Calculations on GeTeSe in #1 with HSE06 yield a theoretical least direct gap of 0.75 eV, a theoretical band gap with spin-orbit coupling of 0.61 eV and a theoretical least direct gap with spin-orbit coupling of 0.64 eV.
With HSE06, we obtain for Li2MgRuO4 in P2/m a theoretical least direct gap of 2.26 eV.
Calculations on Cs2PdCl2F2 in #65 with HSE06 yield a theoretical least direct gap of 3.49 eV and a theoretical band gap with spin-orbit coupling of 3.42 eV.
Calculations on Sr4GaMoO8 in #65 with HSE06 yield a theoretical least direct gap of 1.59 eV.
With HSE06, we obtain for Rb2SrOs2O7 in #139 a theoretical least direct gap of 2.31 eV.
With HSE06, we obtain for Cd2ZrSnO6 in #146 a theoretical least direct gap of 3.70 eV, a theoretical band gap with spin-orbit coupling of 3.69 eV and a theoretical least direct gap with spin-orbit coupling of 3.69 eV.
Calculations on K4ZnF6 in #167 with HSE06 yield a theoretical least direct gap of 7.39 eV and a theoretical band gap with spin-orbit coupling of 7.29 eV.
With HSE06, we obtain for C8H11Br3Ti in #2 a theoretical least direct gap of 3.30 eV and a theoretical band gap with spin-orbit coupling of 3.30 eV.
With HSE06, we obtain for RbK3P2O7 in #20 a theoretical least direct gap of 5.94 eV and a theoretical band gap with spin-orbit coupling of 5.94 eV.
Calculations on Cs3MgMn2Cl9 in #160 with r2SCAN+U+rVV10 yield a theoretical least direct gap of 4.50 eV.
With HSE06, we obtain for weberite-type Na2MgInF7 a theoretical least direct gap of 7.42 eV and a theoretical band gap with spin-orbit coupling of 7.42 eV.
Calculations on tetragonal Tl3PbBr5 with r2SCAN+rVV10 yield a theoretical least direct gap of 3.09 eV and a theoretical band gap with spin-orbit coupling of 2.49 eV.